DFT results

According to r²SCAN+D3(BJ), Nb substituting for Ge (6-fold site) in CaGe2O5 (Pbam) (1 in 8) has a computed max. energy gap near E_F of 2.887 eV and a computed HOMO-LUMO energy gap ΔE_HL of 0.484 eV.
At the HSE06 level, TaMo2BC (Pmc21) shows a computed band-gap energy of 0.00 eV.
At the AM05 level, Cl incorporated on the Se sublattice (site 2 of 5) in Cd3Zn3Se5Te (P3m1) (1 in 15) (remark: doubtful: it includes the strain energy of another functional's geometry) shows a substitution energy of 1.00 eV.
According to BEEF-vdW, the (110) surface of TiMn2Sb (Fm-3m) (6.4 Å film) (remark: doubtful) has a net magnetization of 0.77 Bohr magnetons per atom.